Calculations on F2 K1 Rb1 in Fm$\bar{3}$m with SOGGA yield a mean atomic volume of 17.6 A^3/atom.